{"formula": "Zn2Al2Se3Te2", "sg": "P-3m1", "xc": "SCAN", "remark": "doubtful: it includes the strain energy of another functional's geometry", "formation energy [eV per atom]": -0.56}